Computed values

## Hf6Pd3Au4Sn7 (R3)
DFT-r2SCAN results
density ρ: 11.04 g cm⁻³
formation energy ΔEcp relative to the most competing phases: 1 meV per atom
atomisation energy per atom: 4.93 eV atom⁻¹

## Mg₅Ag (R-3m, #166)
DFT-r2SCAN results
density ρ: 2.97 g cm⁻³
formation energy ΔEcp relative to the most competing phases: 43 meV per atom
atomisation energy per atom: 1.95 eV atom⁻¹
electronic DOS g(EF): 0.29 per eV per atom

## CsRh₃Pb₅ (P6/mmm, #191)
DFT-r2SCAN results
density ρ: 9.14 g cm⁻³
formation energy ΔEcp relative to the most competing phases: 15 meV per atom
atomisation energy per atom: 3.65 eV atom⁻¹
electronic DOS g(EF): 0.66 per eV per atom

## NaYF₄ (sodium yttrium fluoride) (I4₁/amd, #141)
DFT-r2SCAN results
density ρ: 3.99 g cm⁻³
formation energy ΔEcp relative to the most competing phases: 18 meV per atom
atomisation energy per atom: 5.44 eV atom⁻¹
measured: NaYF4 (β, fluorite structure, Fm-3m): density = 3.87 g/cm³ (298 K)

## CsPd₂P₂ (Cmcm, #63)
DFT-PBEsol results
density ρ: 5.64 g cm⁻³
electronic DOS g(EF): 0.28 per eV per atom

## Li₂ZnS₂ (P-4m2, #115)
r²SCAN+rVV10 results
density ρ: 2.66 g cm⁻³
atomisation energy per atom: 3.40 eV atom⁻¹

## ScIn2Sn2 (Cmmm)
DFT-r2SCAN results
density ρ: 6.87 g cm⁻³
formation energy ΔEcp relative to the most competing phases: 103 meV per atom
atomisation energy per atom: 3.27 eV atom⁻¹
electronic DOS g(EF): 0.50 per eV per atom

## CsMn2P2 (I4/mmm)
r²SCAN+rVV10 results
density ρ: 4.28 g cm⁻³
formation energy ΔEcp relative to the most competing phases: -26 meV per atom
atomisation energy per atom: 3.64 eV atom⁻¹
electronic DOS g(EF): 0.71 per eV per atom